{"compound": "In8SnBi2", "space_group": "Immm", "method": "r2SCAN", "volume [Å³/atom]": 29}
{"compound": "TiNa8As4", "space_group": "Fd-3m", "method": "r2SCAN", "volume [Å³/atom]": 25}
{"compound": "Rh4RuFe", "space_group": "Pmmm", "method": "r2SCAN", "volume [Å³/atom]": 14}
{"compound": "Bi2SnIn2Sr", "space_group": "Pmc2_1", "method": "r²SCAN+rVV10", "volume [Å³/atom]": 32}
{"compound": "iron orthotantalate (FeTaO4)", "space_group": "Cmm2", "method": "r²SCAN+U", "volume [Å³/atom]": 11}
{"compound": "Cu2KP", "space_group": "I4_1/amd", "method": "r2SCAN", "volume [Å³/atom]": 24}
{"compound": "InMg2La9", "space_group": "P4/mmm", "method": "r2SCAN", "volume [Å³/atom]": 34}
{"compound": "Ca2Mg5Zn4", "space_group": "Immm", "method": "r2SCAN", "volume [Å³/atom]": 22}